First-principles data

r2SCAN gives tetragonal Sc2Ni5AlB2 in P4/mbm, no. 127 a mean atoms-in-molecules (AIM) charge on Sc of 1.59 e, a mean atoms-in-molecules (AIM) charge on Ni of -0.73 e, a mean atoms-in-molecules (AIM) charge on Al of 1.48 e and a mean atoms-in-molecules (AIM) charge on B of -0.51 e.
r2SCAN predicts that tetragonal NbNi12Sn3 in P4/mmm, no. 123 has a mean atoms-in-molecules (AIM) charge on Nb of 1.29 e, a mean atoms-in-molecules (AIM) charge on Ni of -0.25 e and a mean atoms-in-molecules (AIM) charge on Sn of 0.55 e.
r2SCAN gives orthorhombic Ca3Pd2Cu in Pnma, no. 62 a mean atoms-in-molecules (AIM) charge on Ca of 1.33 e, a mean atoms-in-molecules (AIM) charge on Pd of -1.67 e and a mean atoms-in-molecules (AIM) charge on Cu of -0.63 e.
r2SCAN gives Cr2Ni9Sb in P4/mmm a mean atoms-in-molecules (AIM) charge on Cr of 0.84 e, a mean atoms-in-molecules (AIM) charge on Ni of -0.23 e and a mean atoms-in-molecules (AIM) charge on Sb of 0.34 e.
r2SCAN gives hexagonal YCoP in P63/mmc, no. 194 a mean atoms-in-molecules (AIM) charge on Y of 1.75 e, a mean atoms-in-molecules (AIM) charge on Co of -0.50 e and a mean atoms-in-molecules (AIM) charge on P of -1.25 e.
r2SCAN gives cubic CaCu4Ag in F-43m, no. 216 a mean atoms-in-molecules (AIM) charge on Ca of 1.35 e, a mean atoms-in-molecules (AIM) charge on Cu of -0.25 e and a mean atoms-in-molecules (AIM) charge on Ag of -0.33 e.
r²SCAN+U gives tetragonal Ba2YCu2InO7 in P4/mmm, no. 123 a mean atoms-in-molecules (AIM) charge on Ba of 1.56 e, a mean atoms-in-molecules (AIM) charge on Y of 2.24 e, a mean atoms-in-molecules (AIM) charge on Cu of 1.08 e, a mean atoms-in-molecules (AIM) charge on In of 1.71 e and a mean atoms-in-molecules (AIM) charge on O of -1.32 e.
r2SCAN gives Cs2SrHgF6 in Fm-3m a mean atoms-in-molecules (AIM) charge on Cs of 0.92 e, a mean atoms-in-molecules (AIM) charge on Sr of 1.69 e, a mean atoms-in-molecules (AIM) charge on Hg of 1.31 e and a mean atoms-in-molecules (AIM) charge on F of -0.81 e.